α-cristobalite SiO2(101) with 4.9 single silanols per nm², surface O atom (bonded to Si, and to Si of the adsorbate; level with the adsorbate-free surface's top heavy atom) beside the adsorbed product of the step O-H* + SiMe3(NEt2) → O-SiMe2(NEt2)* + CH4, coverage 0.61 per nm² by r2SCAN+rVV10 (remark: the product may have lower forms) → bond length O-Si 1.60 Å, bond length O-Si (to the adsorbate) 1.64 Å